First-principles data

Crystal & Space group & System & Functional & Distance from Nb to its farthest first-shell neighbor [Å] & Average strain perpendicular to the loading direction [%] \\
\hline
Ta2Nb9 & C2/m & +4.5% uniaxial strain along [001] & r²SCAN & 2.988 & -1.887 \\